## CNb₂ (P-3m1), Na replacing Nb, substituted fraction x = 1/18
HSE results
substitutional energy: 4.5 eV

## BMg₃N₃ (P4/mmm), neutral Mg vacancy (4-fold site), 56-atom simulation cell
HISS results
theoretical energy gap between occupied and unoccupied states: 0.000 eV
net spin magnetic moment per cell: 2 μB
maximum atom-resolved spin moment: 0.387 μB